Computed values

Within r2SCAN meta-GGA, CaPdIn [P-62m, no. 189] is found to have a solar-weighted absorptance of a planar surface of 33 %, a plasmonic quality factor −ε1/ε2 at 555 nm of 1.07, a spectral reflectance at 555 nm of 73 %, a visible light transmission (VLT) at 10 nm film thickness of 43 % and a variation of reflectance R with polarisation at 555 nm of 16 points.